Calculated properties

CrRu2 in Pnma was studied in LDA (remark: doubtful: it includes the strain energy of another functional's geometry), where its formation energy equals 0.09 eV/atom.